First-principles data

At the RPBE level, a Ge dangling bond back-bonded to three Ge atoms near the GeO2/Ge(001) interface (0.9 Å into the Ge from interface 1, total charge 0, reaction: Ge-H → bare Ge + H on a nearby anion) (remark: one path at one site in one model; not checked against measurements) shows a forward activation energy of 0.37 eV, an activation energy for the reverse reaction, Ea,r of 0.17 eV and an energy difference between final and initial states, E_f − Ei of 0.20 eV.
According to r²SCAN, the B PKA in boron nitride (F-43m, No. 216) (one 117 eV recoil event along [0.27 -0.77 1] in a 184-atom cell at 0 K, 4-fold coordinated by N, launched 48° from the vector to a bonded neighbour, initial line of flight passing 0.6 Å from the B atom 2.5 Å ahead) (remark: not checked against measurements) has a trajectory maximum of E_pot − E_pot(perfect crystal) of 83.57 eV.
At the HSE06 on r2SCAN geometries level, the 24 Ga atoms in amorphous GaZnO_x (Ga/Zn = 1/2) (defect-free quenched configuration #7) (remark: such values missed their lab check; a learned potential made the glass) shows a ⁷¹Ga C_Q magnitude averaged over all sites of 15.1 MHz and a mean absolute ⁷¹Ga C_Q of the 23 GaO4 sites of 14.7 MHz.
According to G0W0@ωB97X-D3(BJ)//ωB97X-D3(BJ), gaseous TaH2Cl3 (name: trichlorodihydridotantalum) (remark: not checked against measurements) has a negative of the energy of occupied level 1 relative to vacuum, counted from the highest, degenerate levels grouped of 10.9 eV, a negative of the energy of occupied level 2 relative to vacuum, counted from the highest, degenerate levels grouped of 12.1 eV, a negative of the energy of occupied level 3 relative to vacuum, counted from the highest, degenerate levels grouped of 13.0 eV, a negative of the energy of occupied level 4 relative to vacuum, counted from the highest, degenerate levels grouped of 13.0 eV, a negative of the energy of occupied level 5 relative to vacuum, counted from the highest, degenerate levels grouped of 13.3 eV and a negative of the energy of occupied level 6 relative to vacuum, counted from the highest, degenerate levels grouped of 13.7 eV.
According to r2SCAN with spin–orbit coupling, Ta2NiSe7 (C2/m, No. 12) (crystal structure from r2SCAN, cell edges b, a, c in order of increasing length) (remark: without dispersion, so weakly bound layers or chains may lie too far apart; its Fermi surface is small, so slight doping could change this greatly) has a ⟨vF⟩ of 2.36 ×10⁵ m/s.
According to HSE06-D3(BJ)//r2SCAN+rVV10 with a CCSD(T) cluster correction, the etch step (*Ge)SiH2(OH) → *GeH + SiH(OH)(g) (SiH(OH) leaving) on H-terminated Ge(111) (one H per surface Ge atom) (1.25 nm² supercell) (remark: r2SCAN+rVV10 missed its lab check on barriers; the products lie above the transition state; the saddle covers only part of the step) has an activation energy of 2.29 eV and an effective activation energy Ea,eff (largest rise from any state to any subsequent state, desorption included) of 2.42 eV.
According to transition-state theory on r2SCAN+rVV10, the reaction In-O + NH3 → In-NH2 + H-O of one molecule with one In-O bond in non-crystalline InGaZnO4 (at one 2.27 Å bond picked for a low product, with the attacked In bonded to 5 O, and the leaving O to 1 Ga, 2 Zn and 1 In at angles of 90°, 95° and 118° to the bond) (remark: not checked against measurements; a learned potential made the glass; other bonds change too; includes the molecule's move from another atom, where it may react more easily; the attacked bond doesn't fully break; no tunnelling or back reaction) has a log10 of the attempt frequency in s⁻¹ at 25 °C, including the zero-point energy factor of 14.6, a log10 of the attempt frequency in s⁻¹ at 400 °C, including the zero-point energy factor of 13.6 and a log10 of the attempt frequency in s⁻¹ at 900 °C, including the zero-point energy factor of 13.3.
According to PBEsol on HSE06 geometries, the (Hf_In + Zn_In) complex in bixbyite indium(III) oxide (charge +1, spin 1/2, on the In site with 6 O at a mean 2.19 Å and the In site with 6 O at a mean 2.19 Å, about C1 symmetry, nucleus: Zn with 6 O at 2.06 to 2.31 Å, part of the defect, 2.08 Å from the atom with the most spin) (remark: a lower, rearranged state exists) has an eQV_zz/h (⁶⁷Zn) of 6.77 MHz and a Voronoi spin population of the atom of 0.056 electrons.